First-principles data

lanthanum oxytelluride (P6₃/mmc) by HSE06 hybrid DFT -> calculated min. direct gap 1.94 eV, calculated band-gap energy (incl. SOC) 1.65 eV, calculated lowest direct energy gap with spin–orbit effects 1.65 eV
RbZnPuF₆ (rubidium zinc plutonium fluoride) (Imma) by r2SCAN meta-GGA -> calculated min. direct gap 1.30 eV, calculated band-gap energy (incl. SOC) 1.13 eV
Na₃CuF₇ (sodium copper fluoride) (Cm) by HSE06 hybrid DFT -> calculated min. direct gap 1.73 eV
Gd₆PuO₁₂ (gadolinium plutonium oxide) (R3̄) by HSE06 hybrid DFT -> calculated min. direct gap 2.77 eV
BaLa₂RuO₇ (barium lanthanum ruthenium oxide) (P2₁/c) by HSE06 hybrid DFT -> calculated min. direct gap 1.31 eV
Ba₄FeTi₂O₁₀ (barium iron titanium oxide) (Cmce) by HSE06 hybrid DFT -> calculated min. direct gap 3.55 eV
C₈H₆ClNO₂ (P2₁2₁2₁) by HSE06 hybrid DFT -> calculated min. direct gap 4.25 eV, calculated band-gap energy (incl. SOC) 4.24 eV
Mn(N₂H₄)(SO₄) (Pccn) by r2SCAN meta-GGA -> calculated min. direct gap 3.32 eV